Relaxed structures from a DFT study of an interstitial O2 molecule in amorphous In-Ga-Zn oxide (In:Ga:Zn = 2:1:1)

They can include metastable forms and reference structures, such as a clean host or a free molecule. Learned potentials proposed many of the starting structures, and made any amorphous part.

A periodic cell (Ga18In36O101Zn18, charge -2), relaxed in HSE06:
173
Lattice="13.0108 0 0 0 13.0108 0 0 0 13.0108" pbc="T T T"
In 12.429 0.441 0.012
O 3.567 0.455 0
O 6.248 2.095 0.039
O 6.151 9.734 0.03
Zn 3.376 3.143 0.342
O 9.107 7.089 0.374
Zn 7.808 5.639 0.454
O 11.708 7.021 0.493
O 8.481 3.911 0.644
O 12.598 4.193 0.705
O 6.474 7.014 0.76
In 1.403 10.831 0.797
Ga 7.522 1.027 0.912
Zn 10.622 10.526 0.91
Zn 10.504 3.5 1.052
O 4.324 4.633 1.13
Ga 0.146 5.89 1.14
O 3.371 9.796 1.242
O 6.673 12.442 1.158
O 12.254 11.525 1.3
Zn 2.446 7.962 1.601
O 0.603 9.011 1.587
Zn 0.538 2.781 1.765
O 12.795 1.022 1.928
O 2.542 2.449 1.954
In 3.23 0.438 2.055
O 1.641 6.274 2.21
In 10.335 7.223 2.199
O 8.297 1.626 2.428
In 6.566 7.696 2.641
O 2.062 11.77 2.557
O 10.532 9.329 2.697
O 10.189 4.256 2.779
Zn 6.496 11.573 2.768
Ga 4.731 4.676 2.915
O 12.034 6.186 2.894
O 10.215 12.075 2.902
Ga 12.055 12.648 2.876
In 8.249 3.643 2.976
Zn 12.613 9.717 3.123
O 4.676 12.201 3.125
O 8.445 6.912 3.206
O 5.891 9.564 3.189
O 6.246 3.716 3.268
In 3.618 10.332 3.282
O 5.125 6.461 3.436
O 0.581 3.604 3.541
Zn 9.267 0.569 3.664
O 2.951 8.315 3.678
Ga 9.674 10.59 3.89
In 0.762 6.785 3.967
O 10.883 1.779 4.084
Ga 2.222 2.881 4.055
O 7.878 11.112 4.105
O 12.844 11.453 4.128
O 2.723 1.005 4.19
In 11.738 4.369 4.198
O 3.654 4.071 4.263
O 11.843 0.768 4.488
O 0.144 8.601 4.628
Zn 1.601 12.301 4.604
Ga 4.144 7.404 4.705
Ga 6.652 9.803 4.927
O 6.212 0.817 5.017
Zn 6.361 2.711 4.966
Ga 8.672 6.922 5.073
In 4.386 12.919 5.147
O 8.265 3.422 5.153
O 8.189 8.748 5.325
O 3.195 11.11 5.269
O 10.378 6.474 5.411
O 9.18 0.421 5.622
O 13.006 5.736 5.59
O 5.32 8.577 5.603
O 10.402 10.567 5.58
In 9.84 2.331 6.013
O 1.988 3.162 5.97
O 7.336 6.089 5.971
O 5.888 11.135 5.998
In 11.873 12.091 5.953
O 11.454 3.567 6.1
O 3.991 6.355 6.218
In 7.407 12.631 6.225
Ga 0.697 9 6.29
O 0.955 12.852 6.46
In 3.73 4.283 6.582
O 5.652 3.281 6.729
Ga 11.536 6.643 6.826
O 2.45 8.806 6.759
In 0.333 4.231 7.033
In 9.189 9.53 7.01
In 4.199 10.1 7.05
O 3.812 0.496 7.069
In 6.005 7.203 7.12
O 12.854 10.429 7.098
In 2.003 1.513 7.33
In 7.427 4.438 7.276
O 12.991 7.72 7.461
O 8.515 11.395 7.643
O 11.318 0.062 7.743
O 10.383 8.024 7.835
O 8.794 2.792 7.876
O 2.23 5.272 8.034
In 2.871 7.225 8.034
O 6.824 0.572 8.076
O 7.541 8.463 8.131
O 0.56 2.639 8.248
O 11.794 5.331 8.194
In 1.198 11.644 8.193
In 5.045 1.664 8.295
O 4.719 8.354 8.324
O 3.446 2.934 8.378
O 5.887 5.537 8.376
Ga 9.977 12.167 8.529
O 8.778 5.381 8.643
In 12.068 9.006 8.847
O 2.985 10.779 8.82
O 5.632 10.787 8.786
Zn 12.425 1.261 8.949
Zn 8.871 7.226 8.965
Ga 7.901 1.749 9.174
In 10.195 4.027 9.24
O 10.603 10.545 9.218
Zn 7.216 11.951 9.328
O 1.054 0.278 9.426
Ga 6.361 9.175 9.435
O 8.951 0.208 9.647
O 0.511 10.277 9.736
Zn 12.705 5.919 9.844
In 2.697 4.063 9.933
O 3.832 0.313 10.025
O 6.243 2.268 10.037
O 11.322 2.407 10.011
O 2.256 7.85 9.979
Ga 4.466 11.579 10.023
Zn 5.707 6.07 10.187
Ga 2.252 9.68 10.355
O 12.092 7.638 10.524
O 7.722 10.344 10.472
O 8.764 2.824 10.555
O 0.841 4.611 10.595
O 6.199 7.907 10.744
O 9.139 7.94 10.798
O 3.8 5.611 10.903
O 11.008 4.96 11.009
In 9.74 9.994 11.017
O 6.003 12.353 11.015
O 3.902 10.229 11.176
Zn 12.649 11.27 11.159
In 2.126 0.749 11.296
In 9.954 1.189 11.318
O 11.325 12.642 11.42
O 3.398 2.696 11.475
Ga 2.606 6.874 11.54
In 5.052 1.133 11.633
In 12.456 3.442 11.642
In 7.261 3.371 11.805
O 6.572 5.27 11.795
In 10.494 6.741 11.804
O 1.591 9.517 12.093
O 11.513 9.869 12.138
O 0.712 1.927 12.218
In 7.527 8.317 12.337
O 1.034 12.188 12.255
In 7.276 11.476 12.439
O 8.483 0.335 12.51
In 12.964 8.388 12.475
O 1.13 6.621 12.587
O 11.007 2.177 12.831
O 3.778 7.594 12.832
Ga 4.389 9.383 12.757
Zn 4.961 5.946 12.91
O 8.905 10.16 12.964
